Computed values

1. La5Sn3 (P63/mcm, No. 193), non-spin-polarized: DFT-r2SCAN formation energy -0.8 eV per atom
2. CaVSiO5 (C2/c): r2SCAN+U volume 11 Å3/atom
3. NiGeO2 (Pnma, No. 62): DFT-HSE06 formation energy -1.2 eV per atom
4. Ba2(NO3)(OH)3 (P-62m): DFT-HSE06 calculated lowest direct bandgap 4.38 eV
5. Al2IrO6 (P321, No. 150): DFT-r2SCAN calculated lowest direct bandgap 0.71 eV
6. Hf2NbIn (Fm-3m, No. 225): DFT-r2SCAN ρ 11.42 g cm⁻³, energy relative to competing phases 93 meV per atom, cohesive energy 5.48 eV per atom, DOS(E_F) 0.76 per eV per atom
7. Mn6Co5Ga (Pmmm, No. 47): DFT-r2SCAN shear modulus of elasticity 100 GPa, E 246 GPa
8. dithallium tritelluride (C2/c, No. 15): GW (G0W0 from HSE06) calculated bandgap energy 1.2 eV [observed: band gap 0.7 eV]
9. Rb2LiTlF6 (Fm-3m, No. 225): AFQMC on cohesion (with the RPA's size correction) atomisation energy per atom calculated with AFQMC 3.748 eV per atom, correlation fraction of the cohesive energy (E_coh^corr/E_coh) 34 %
10. BeZnSn2As4 (I-4, No. 82): DFT-r2SCAN total magnetic moment per atom 0.0 Bohr magnetons per atom
11. Na2CaO2 (P-3m1, No. 164): DFT-r2SCAN bulk elastic modulus 72 GPa
12. PdTe5 (P2/m, No. 10): DFT-r2SCAN formation energy -0.1 eV per atom